DFT results

An Ar interstitial (Ar_i) in tetragonal iridium oxide (IrO2) in P4_2/mnm (most stable position, Ar coordination: 6 O + 6 Ir) was studied in r2SCAN meta-GGA, where its minimum Ar-O distance equals 2.26 Å, its minimum Ar-Ir distance equals 2.36 Å and its distance from Ar to the nearest ideal O lattice site equals 1.64 Å.